Simulation summary

According to PBE, hexagonal CoCu(112̄0) (P6̄m2) (7.5 Å thin film) has a density of electronic states g(E) within roughly 0.2 eV on either side of the Fermi level of 1.070 states/eV per atom, a spin polarization ratio near the Fermi energy of -67.18 % and a maximum site-projected spin moment of 1.866 μB.

According to PBE, a substitutional Se impurity at the C site in hexagonal WC (P6̄m2) (-3% biaxial strain in the (0001) plane, 1/18 doping) has a density of electronic states g(E) within roughly 0.4 eV on either side of the Fermi level of 0.116 states/eV per atom.

According to rSCAN, a neutral Si-on-Ge antisite in orthorhombic ordered Si₀.₅Ge₀.₅ (Pmma) (Ge-rich limit, 32-atom supercell) (remark: doubtful: it includes the strain energy of another functional's geometry) has a ΔE_f of -0.03 eV.

According to LDA, Hf2Ti3C5 (R-3m) has a density of electronic states g(E) within roughly 0.4 eV on either side of the Fermi level of 0.171 states/eV per atom.